First-principles data

- Rh5Ni4 (I4/mmm), (101) surface, 9.9 Å film: r2SCAN average nearest-neighbor distance 2.510 Å, slab thickness d between the centres of the outermost atoms 8.665 Å, closest atom–atom distance 2.437 Å
- Zr₃C, film, in (11-20) orientation,, about 8 Å thick, with Ti for the outermost Zr: PBEsol average nearest-neighbor distance 2.322 Å, thickness excluding van der Waals radii 6.241 Å, distance from a substituted site to the nearest host atom in the film 2.035 Å
- Sc₂In₃N₅ (R3m), (11-20) surface plane, 7.0 Å film: HSE06 average nearest-neighbor distance 2.055 Å, slab thickness d between the centres of the outermost atoms 5.409 Å, closest atom–atom distance 1.979 Å
- Mg₄YPt₂ (P4₂/mnm), (001) surface plane, 6.7 Å film: r2SCAN average nearest-neighbor distance 2.672 Å, slab thickness d between the centres of the outermost atoms 4.469 Å, closest atom–atom distance 2.573 Å
- Ca4PdAg (P4/mcc), (101) surface, 9.5 Å film: r2SCAN average nearest-neighbor distance 2.950 Å, slab thickness d between the centres of the outermost atoms 8.170 Å, closest atom–atom distance 2.814 Å
- SrAu₄CuGa₂ (R-3m), (10-10) surface plane, 5.1 Å film: r2SCAN average nearest-neighbor distance 2.654 Å, slab thickness d between the centres of the outermost atoms 3.290 Å, closest atom–atom distance 2.551 Å
- RhPt₂Ga₂ (P-3m1), (10-10) surface plane, 10.7 Å film: r2SCAN average nearest-neighbor distance 2.479 Å, slab thickness d between the centres of the outermost atoms 9.576 Å, closest atom–atom distance 2.396 Å
- TaWMo₂ (P4/mmm), (110) surface plane, 9.0 Å film: r2SCAN average nearest-neighbor distance 2.676 Å, slab thickness d between the centres of the outermost atoms 6.669 Å, closest atom–atom distance 2.621 Å
- Zr₂AuC (Cmcm), (001) surface plane, 9.3 Å film: r2SCAN average nearest-neighbor distance 2.405 Å, slab thickness d between the centres of the outermost atoms 7.066 Å, closest atom–atom distance 2.250 Å
- Ag₃ZnIn₈ (Pm-3m), (111) surface plane, 7.5 Å film: r2SCAN average nearest-neighbor distance 2.834 Å, slab thickness d between the centres of the outermost atoms 5.841 Å, closest atom–atom distance 2.790 Å
- Y₃Se₂ (R-3m), (11-20) surface plane, 5.8 Å film: r2SCAN average nearest-neighbor distance 2.804 Å, slab thickness d between the centres of the outermost atoms 4.279 Å, closest atom–atom distance 2.749 Å
- Ti₈ZnSb₂ (C2/m), (001) surface plane, 6.4 Å film: r2SCAN average nearest-neighbor distance 2.777 Å, slab thickness d between the centres of the outermost atoms 5.293 Å, closest atom–atom distance 2.715 Å
- MgHf4N5, (001) film, about 9 Å thick ({100} on the underlying cubic axes), with Cd for the outermost Mg: PBEsol average nearest-neighbor distance 2.186 Å, thickness excluding van der Waals radii 10.24 Å, distance from a substituted site to the nearest host atom in the film 3.011 Å
- FeCo₅ (P4/mmm), (110) surface plane, 6.9 Å film: PBEsol average nearest-neighbor distance 2.409 Å, slab thickness d between the centres of the outermost atoms 5.290 Å, closest atom–atom distance 2.390 Å
- VPt₄ (I4/m), (110) surface plane, 8.7 Å film: r2SCAN average nearest-neighbor distance 2.620 Å, slab thickness d between the centres of the outermost atoms 7.479 Å, closest atom–atom distance 2.591 Å
- Fr₂MoOCl₅ (I4mm), (100) surface plane, 10.9 Å film: HSE06 average nearest-neighbor distance 2.519 Å, slab thickness d between the centres of the outermost atoms 10.70 Å, closest atom–atom distance 1.659 Å
- MgAs₂O₆ (P-31m), (11-20) surface plane, 7.2 Å film: HSE06 average nearest-neighbor distance 1.794 Å, slab thickness d between the centres of the outermost atoms 6.589 Å, closest atom–atom distance 1.670 Å
- MnSeTe (P3m1), freestanding sheet, 3 layers: rVV10 average nearest-neighbor distance 2.583 Å, thickness excluding van der Waals radii 15.03 Å, mean interlayer distance 6.016 Å
- Ge₂STe (P2₁/m), (110) surface plane, 13.1 Å film: HSE06 average nearest-neighbor distance 2.555 Å, slab thickness d between the centres of the outermost atoms 13.21 Å, closest atom–atom distance 2.391 Å
- Ba₂SrWO₆ (C2/m), (010) surface plane, 12.0 Å film: HSE06 average nearest-neighbor distance 2.112 Å, slab thickness d between the centres of the outermost atoms 11.30 Å, closest atom–atom distance 1.795 Å
- Rh₂InP (Pmmn), (100) surface plane, 3.5 Å film: r2SCAN average nearest-neighbor distance 2.350 Å, slab thickness d between the centres of the outermost atoms 2.336 Å, closest atom–atom distance 2.265 Å
- Hf₃TaNi₂ (Fmm2), (110) surface plane, 6.6 Å film: r2SCAN average nearest-neighbor distance 2.575 Å, slab thickness d between the centres of the outermost atoms 5.584 Å, closest atom–atom distance 2.456 Å
- alpha-cristobalite GeO₂ (P4₁2₁2), (001) surface plane, 9.0 Å film: r2SCAN average nearest-neighbor distance 1.717 Å, slab thickness d between the centres of the outermost atoms 8.208 Å, closest atom–atom distance 1.628 Å
- Fe₅O₈ (C2/m), (100) surface plane, 4.8 Å film: r2SCAN average nearest-neighbor distance 1.828 Å, slab thickness d between the centres of the outermost atoms 2.638 Å, closest atom–atom distance 1.805 Å
- MoNi₈ (I4/mmm), (100) surface plane, 7.4 Å film: PBEsol average nearest-neighbor distance 2.411 Å, slab thickness d between the centres of the outermost atoms 6.093 Å, closest atom–atom distance 2.373 Å
- CuZn₃Ga (Cmcm), (010) surface plane, 5.7 Å film: r2SCAN average nearest-neighbor distance 2.507 Å, slab thickness d between the centres of the outermost atoms 4.055 Å, closest atom–atom distance 2.460 Å
- V₅Ge (Cmmm), (010) surface plane, 6.1 Å film: r2SCAN average nearest-neighbor distance 2.541 Å, slab thickness d between the centres of the outermost atoms 4.161 Å, closest atom–atom distance 2.483 Å
- BaFe₂Si₂ (I4/mmm), (101) surface plane, 3.8 Å film: r2SCAN average nearest-neighbor distance 2.466 Å, slab thickness d between the centres of the outermost atoms 3.049 Å, closest atom–atom distance 2.270 Å
- Mg₂Cd₃S₅ (R-3m), (11-20) surface plane, 3.8 Å film: r2SCAN average nearest-neighbor distance 2.430 Å, slab thickness d between the centres of the outermost atoms 2.170 Å, closest atom–atom distance 2.393 Å
- Rh₃Sn₄ (R-3m), (10-11) surface plane, 7.0 Å film: r2SCAN average nearest-neighbor distance 2.642 Å, slab thickness d between the centres of the outermost atoms 5.654 Å, closest atom–atom distance 2.609 Å
- FeSn₄ (P4/mcc), (101) surface plane, 8.5 Å film: PBEsol average nearest-neighbor distance 2.544 Å, slab thickness d between the centres of the outermost atoms 7.154 Å, closest atom–atom distance 2.402 Å
- Cs₂NiBr₅ (I4mm), (100) surface plane, 15.0 Å film: r2SCAN average nearest-neighbor distance 2.717 Å, slab thickness d between the centres of the outermost atoms 14.68 Å, closest atom–atom distance 2.362 Å